Simulation summary

GGA-PBEsol predicts that Rb2PdH6 in Fm-3m has a hole mass (harmonic mean over directions) of 3.560 m_e, a shear modulus (Hill average) of 7.32 GPa, a Young's modulus (Hill average) of 18.89 GPa, an elastic constant C11 of 24.66 GPa and an elastic constant C12 of 10.19 GPa.